Computed values

Within r²SCAN+rVV10, NH<sub>3</sub> on non-hydrogen-terminated diamond(100)(2×1) with symmetric dimer rows (adsorbed as the whole molecule, 0.99 per square nanometre) is found to have a shortest interfacial N-C bond, adsorbate N to substrate C of 1.51 Å and a largest N-H bond length change upon adsorption of 0.023 Å.